When Si-terminated C11b MoSi2(101) with a flat, clean surface (cut with its top layer 0.99 Å above the next (Mo) layer, primitive surface cell) is calculated with r2SCAN + Boltzmann transport (remark: this method missed its lab check on pure metals), the diffusivity of surface scattering, 1 - p (0 if perfectly specular) is 0.544, the Δρ·d per surface, thick-film limit, averaged over current directions is 62.16 μΩ cm nm, the excess resistivity × film thickness per surface, thick-film limit, for current flow along [010] is 3.32 μΩ cm nm, the excess resistivity × film thickness per surface, thick-film limit, for current flow along [10-1] is 121.90 μΩ cm nm, the 1 - p, unrelaxed (0 for a specular surface) is 0.550 and the excess resistivity × film thickness per surface, thick-film limit, assuming completely diffuse surface scattering is 114.29 μΩ cm nm.
When the etch step (*O)3SiF + COF2(g) → (*O)2SiF2 + *OCOF (COF2 breaking the Si-O back bond) on α-cristobalite SiO2(101) with 4.9 single silanols per nm² (1.63 nm² cell) is calculated with HSE06-D3(BJ)//r2SCAN+rVV10 with a ωB97M-V cluster correction (remark: not checked against measurements), the reactant adsorption energy (negative if bound) is -0.42 eV and the E(product) − E(separated reactants) is 0.08 eV.
When the gas-phase protolysis NiCp2 + HI → NiCpI + CpH is calculated with PBE0-D3(BJ)//ωB97X-D3(BJ) (remark: the same calculation in ωB97M-V missed its lab check on transition metals' reaction enthalpies), the H(products) − H(reactants) at 298 K is -17.3 kJ mol⁻¹.
When GeH4 on bare, buckled-dimer Si0.5Ge0.5(100) with p(2×2) periodicity (adsorbed as the whole molecule, 0.82 per square nanometre) is calculated with r2SCAN+rVV10 (remark: this method missed its lab check; one random arrangement of the alloy), the adsorption energy (negative if bound) is -0.49 eV.
When an O atom (bonded to 3 In and 1 Zn; 3.83 Å from the defect) at interstitial H (charge -1; as H on metal; nearest metals Zn at 1.6 Å, In at 2.1 Å, In at 2.9 Å, In at 3.0 Å and In at 3.1 Å) in amorphous oxide with a metal composition of In:Ga:Zn = 4:2:3 is calculated with DFT-r2SCAN (remark: such values missed their lab check; a learned potential made the glass; usually not the lowest form at this charge), the oxygen-17 quadrupolar coupling C_Q is 2.64 MHz and the electric field gradient asymmetry parameter is 0.62.
We ran r2SCAN-D4//ωB97X-D3(BJ) on the gas-phase dissociative electron attachment e⁻ + CaMe → Ca + CH3⁻ (remark: not checked against measurements) and found that its thermodynamic energy threshold E_thr at 0 K is 1.82 eV.
When the dissociation of adsorbed Ta(NH2)F2 to adsorbed TaF2 and NH2 on N-terminated ε-TaN(10-11) is calculated with r2SCAN+rVV10//rev-vdW-DF2 (remark: the same calculation in rev-vdW-DF2 missed its lab check), the activation energy from the adsorbed reactant is 0.59 eV.
We ran ωB97X-D3(BJ) on gaseous BBr2CH2CH3 and found that its dipole moment μ is 1.62 D.
When the Σ27 (115)[1-10] symmetric tilt grain boundary in fluorite NiSi2 is calculated with r2SCAN + Landauer transport (remark: this method missed its lab check on pure metals' clean boundaries; may not be converged), the specific resistance (resistance × area) is 4.11 fΩ m², the R̄ is 68.4 % and the Landauer conductance per unit area is 0.1663 ×10¹⁵ S/m².
When an O atom (bonded to 2 Ga and 1 Zn; 2.88 Å from the defect) at interstitial H (charge -1; as a hydroxyl; nearest metals Ga at 2.6 Å, Zn at 2.6 Å, Ga at 2.7 Å, Zn at 2.7 Å and In at 3.0 Å) in amorphous InGaZnO4 (cooled at 270 K/ps) is calculated with HSE06 on r2SCAN geometries (remark: such values missed their lab check; a learned potential made the glass; it may ionize in a larger cell; metals trap two of the electrons, and in HSE06 such forms are almost never as stable as charge +1; includes a lasting rearrangement of the glass), the oxygen-17 quadrupolar coupling C_Q is 5.93 MHz.
We ran r2SCAN+rVV10 on nitrogen-deficient layered hexagonal Al0.75Sc0.25N (no buckling allowed) with Be at a cation fraction of 18.8% compensated by vacancies at 6.25% of the nitrogen positions (fully relaxed, single Al27Sc12Be9N45 SQS) and found that its V/N_cation is 20.75 Å^3 and its c-to-a ratio is 1.258.
We ran DFT-PBEsol on perovskite SrTiO3 with 1 Zr for Ti in 4 formula units ((001) film at +2% biaxial strain, space group P1, pseudocubic axes a ≤ b, single domain at 0 K and fixed strain) (remark: the same calculation in r2SCAN+rVV10 missed its lab check; for one orientation of the dopants; the cell is polar, so this may be a frozen ferroelectric's response; omits the quantum motion that keeps real SrTiO3 non-polar) and found that its average static dielectric constant is 62.1, its out-of-plane ε(0) is 67.7, its zero-frequency relative permittivity along a is 57.1, its static permittivity εb is 61.6 and its c-axis static dielectric constant is 67.7.
When a Zn atom (bonded to 4 O at 1.90 to 2.04 Å) (the higher in coupling of 2 such) in amorphous indium zinc oxide with an atomic In:Zn ratio of 1:3 (sample 2, generated by quenching, no defect introduced) is calculated with r2SCAN with semicore states (remark: such values missed their lab check; a learned potential made the glass), the zinc-67 quadrupolar coupling C_Q is 18.6 MHz.
We ran r2SCAN + T-matrix and Boltzmann transport on nitrogen-site oxygen in β-Si3N4 (N 2c site on the threefold axis, -1 charge state, free-carrier scattering neglected, defect concentration 1 × 10²⁰ cm⁻³, directionally averaged) (remark: this method missed its lab check on dopants that give free carriers; the defect's scattering is probably a little low; this method makes the pure crystal's conductivity far too high) and found that its κ_lat at 300 K with boundary scattering (L = 20 nm) is 17.8 W m-1 K-1, its κ_lat at 300 K with boundary scattering (L = 100 nm) is 36.2 W m-1 K-1 and its κ_lat at 300 K with boundary scattering (L = 1000 nm) is 71.5 W m-1 K-1.
We ran LAK on r2SCAN geometries on an In atom (bonded to 6 O; 3.67 Å from the defect) at an O vacancy holding one H (charge +1; as H on metal; the missing O was bonded to 2 In, 1 Ga and 1 Zn; nearest metals Ga at 1.9 Å, Zn at 2.5 Å, In at 2.7 Å, In at 3.1 Å and In at 3.6 Å) in amorphous oxide with a metal composition of In:Ga:Zn = 3:2:1 (remark: such values missed their lab check, which had only other elements; a learned potential made the glass) and found that its C_Q (e²qQ/h) of ¹¹⁵In is 197 MHz.
When the reaction Co(CO)3(NO) → O* + C3CoNO3* on clean (111) facet of Cu (0.88 nm² periodic slab model) is calculated with optB88-vdW//r2SCAN+rVV10 (remark: r2SCAN+rVV10 missed its lab check on barriers), the activation barrier from the adsorbed state is 0.69 eV and the TS energy relative to separated reactants is 0.16 eV.
When monoclinic (P21/c) Hf0.5Zr0.5O2 where Y and Ge occupy 6.25% and 3.12% of the cation sites and compensating vacancies occupy 1.56% of the O sites (fully relaxed, single Zr15Hf14Y2GeO63 SQS) is calculated with r2SCAN+rVV10, the effective coordination number of germanium is 4.7, the mean interatomic distance from Ge to its bonded neighbors is 1.857 Å, the effective coordination number of oxygen is 3.3 and the mean interatomic distance from O to its bonded neighbors is 2.122 Å.
We ran r2SCAN+rVV10 on the Ru monomer on Mo(110) with a quarter of the first-layer atoms replaced by Ti (remark: not checked against measurements; the added element's arrangement is assumed) and found that its adatom migration barrier for hopping in the most favourable direction is 0.809 eV.
We ran r2SCAN-D4/SMD//B3LYP-D4 on the aqueous cleavage of the Sb-O bond of Sb(OH)2-OSb(OH)2 (a cluster model of the native oxide of a III-V compound of Sb) by OH⁻ (explicit solvation by 3 further H2O, 1 mol dm⁻³ etchant, associative mechanism as an alternative to the lowest route found) (remark: this method missed its lab check) and found that its ΔG‡(25 °C, largest rise from reactants or any earlier minimum) is 23.2 kJ mol⁻¹.
We ran rev-vdW-DF2 on r2SCAN+rVV10 geometries on one CO molecule in a-SiBCN (8 at.% H, Si28B24N54C8H10 supercell) (at the diffusion bottleneck of one supercell, ring containing 4 Si, 4 B, 2 C and 6 N, centred 1.84 Å from the nearest atom of the undistorted network, closest approach O···H 1.88 Å) (remark: not checked against measurements; the glass is a bond-switching model; for the intact gas, which may also react with the glass) and found that its activation energy of permeability (peak of the lowest-barrier path across the glass, gas-phase reference) is 0.98 eV and its diffusion barrier (highest point on the lowest-barrier path through the glass, relative to the lowest-energy site) is 1.38 eV.
We ran DD-r2SCAN on interstitial tungsten in wurtzite GaN (P6_3mc) (overall spin moment 2 μB when the defect charge is +2, 1 μB when it is +1, metastable arrangement when it is +1) (remark: such values missed their lab check) and found that its free-to-bound emission linewidth at 0 K (hole capture in charge state +1) is 0.38 eV.
We ran ωB97M-V//r2SCAN+rVV10 on the etch step (*Si)2(*SiH)SiF + HF(g) + HF(g) → (*Si)2SiF2 + *SiH2 + HF(g) (HF breaking the Si-Si dimer bond, with a second HF as the proton's relay) on Si(100)-(2×1):H with one H on each dimer atom (in-plane supercell area: 1.18 nm2) (remark: not checked against measurements; other bonds change too; the product probably lies well above its usual form) and found that its overall reaction energy, separated reactants to separated products is 0.36 eV.
When gaseous RuOCl (name: chlorooxoruthenium) is calculated with ωB97M-V//ωB97X-D3(BJ) (remark: a ground state's spin is unsure; lacks the spin-orbit correction), the energy of the relaxed cation relative to the cation at the neutral geometry is -0.68 eV.
When monoclinic (P21/c) ZrO2 with Y on 12.5% of the cation sites and compensating vacancies on 3.12% of the O sites, with the dopants filling adjacent cation planes in turn, normal to the polar phase's a axis (Zr28Y4O62 periodic cell, no epitaxial constraint, relaxed lattice) is calculated with r2SCAN+rVV10 (remark: not checked against measurements; the polar phase is strongly distorted), the ΔE relative to the polar Pca2_1 phase is -11.0 meV per formula unit.